Calculated properties

We ran DFT (LDA) on monoclinic SnIrPtO₆ (Cm) and found that its density of states within about 0.4 eV of the Fermi level is 0.466 states/eV per atom and its largest spin moment on one atom is 0.001 μB.

We ran rev-vdW-DF2 on substitutional Zn on the Cu site (Zn(Cu)) in trigonal Pd₇Cu₂ (P3̄1m) (x_Zn = 25%) and found that its density of states within about 0.4 eV of the Fermi level is 1.223 states/eV per atom.

We ran DFT-HSE06 on substitutional S on the C site (S(C)) in B1 NbC (on 1 of 27 sublattice sites) and found that its density of states within about 0.4 eV of the Fermi level is 0.299 states/eV per atom.

When neutral interstitial O (Oᵢ) in tetragonal ZrPd₉Sb₂ (P4/mmm) (supercell of 24 atoms) is calculated with HISS, the density of states within about 0.4 eV of the Fermi level is 0.311 states/eV per atom.

When a neutral vacant Sr site (Vac(Sr)) in tetragonal Sr₂CaPd₃Sb₄ (P4̄m2) (supercell of 30 atoms) is calculated with DFT-PBEsol, the density of states within about 0.4 eV of the Fermi level is 0.435 states/eV per atom.

We ran DFT-HSE06 on TaNbNi (Fmmm) and found that its density of states within about 0.4 eV of the Fermi level is 0.729 states/eV per atom.

When As substituting for Sn in Ta3Sn (P4/mmm) (1 in 8) is calculated with DFT-r2SCAN, the density of states within about 0.4 eV of the Fermi level is 0.649 states/eV per atom.

When a neutral vacant Mg site (Vac(Mg)) (11-fold site) in monoclinic Mg₅Sn₂ (C2/c) (supercell of 28 atoms) is calculated with SCAN+rVV10, the density of states within about 0.4 eV of the Fermi level is 0.337 states/eV per atom.

We ran TM on substitutional As on the Ge site (As(Ge)) in rhombohedral IrNiGe₂Si₂ (R3̄m) (on 1 of 8 sublattice sites) and found that its density of states within about 0.4 eV of the Fermi level is 0.298 states/eV per atom.

We ran r2SCAN+D3(BJ) on neutral interstitial B (Bᵢ) in monoclinic Mg₂ScZn₉ (C2/m) (supercell of 36 atoms) and found that its density of states within about 0.4 eV of the Fermi level is 0.307 states/eV per atom.

When substitutional Sn on the Si site (Sn(Si)) (site 2 of 2) in tetragonal YSi₃ (I4/mmm) (on 1 of 24 sublattice sites) is calculated with DFT-PBEsol, the density of states within about 0.4 eV of the Fermi level is 0.383 states/eV per atom.

We ran HSE06+D3(BJ) on hexagonal TiMo₃Se₈ (P6̄m2) and found that its density of states within about 0.4 eV of the Fermi level is 0.086 states/eV per atom.

When substitutional Sc on the Ti site (Sc(Ti)) in cubic Ti₂MoCo (Fm3̄m) (on 1 of 16 sublattice sites) is calculated with DFT-r2SCAN, the density of states within about 0.4 eV of the Fermi level is 0.934 states/eV per atom.

When cubic CoNi₅S₈ (F4̄3m) is calculated with DFT (LDA), the density of states within about 0.4 eV of the Fermi level is 0.604 states/eV per atom.

When a neutral vacant Ba site (Vac(Ba)) in tetragonal Ba₂Au (I4/mmm) (supercell of 27 atoms) is calculated with DFT-HSE06, the density of states within about 0.4 eV of the Fermi level is 0.825 states/eV per atom.

We ran DFT-r2SCAN on Ag substituting for Co in Co2FeAl (Fm-3m) (25% Ag) and found that its density of states within about 0.4 eV of the Fermi level is 0.391 states/eV per atom, its spin polarisation near the Fermi level is -26.64 %, its net spin moment of the cell is 10.64 μB and its largest spin moment on one atom is 3.119 μB.

When a neutral vacant Ga site (Vac(Ga)) (site 2 of 2) in orthorhombic Ga₂NAs (Pmc2₁) (supercell of 32 atoms) is calculated with DFT-PBEsol, the density of states within about 0.4 eV of the Fermi level is 0.207 states/eV per atom.

When Ba2LaRuS6 (Fm-3m) is calculated with DFT-PBEsol (remark: not the ground state), the density of states within about 0.4 eV of the Fermi level is 0.747 states/eV per atom, the spin polarisation near the Fermi level is -14.98 % and the largest spin moment on one atom is 1.183 μB.

When monoclinic Zr₂HfMoC₄ (P2/m) is calculated with DFT-PBEsol, the density of states within about 0.4 eV of the Fermi level is 0.347 states/eV per atom.

We ran DFT-r2SCAN on Hf substituting for Ta in TaSnSe2 (P63/mmc) (1 in 8) and found that its density of states within about 0.4 eV of the Fermi level is 0.419 states/eV per atom.

We ran BEEF-vdW on La3ZnO6 (Cmc21) and found that its density of states within about 0.4 eV of the Fermi level is 0.937 states/eV per atom.

When monoclinic ordered RhGe₀.₇₅Si₀.₂₅ (Pm) is calculated with optB88-vdW, the density of states within about 0.4 eV of the Fermi level is 0.449 states/eV per atom.

When trigonal Fe₆BSi₂ (P31m) is calculated with DFT (LDA), the density of states within about 0.4 eV of the Fermi level is 0.827 states/eV per atom, the spin polarisation near the Fermi level is -39.40 % and the largest spin moment on one atom is 2.023 μB.

When a neutral Mo self-interstitial (Moᵢ) in orthorhombic WMo₂VSe₈ (Pmm2) (supercell of 24 atoms) is calculated with DFT-HSE06 (remark: doubtful: the cells may differ in a second way, such as a distortion that only some of them made, so their differences needn't come from the stated change), the density of states within about 0.4 eV of the Fermi level is 0.087 states/eV per atom.